Within hybrid DFT (HSE06), 27R-SiC (space group R3m) (+1.5% uniaxial strain along [1-100]) is found to have a lattice constant a of 3.106 Å, a lattice constant c of 67.79 Å, a density of 3.204 g/cm³, a mean distance to the nearest neighbour of 1.886 Å, a shortest distance from Si to its first shell of neighbours of 1.885 Å and a longest distance from Si to its first shell of neighbours of 1.899 Å. Experiment gives unstrained SiC (27R, R3m) a = 3.08, c = 68 Å and a density of 3.21 g/cm³.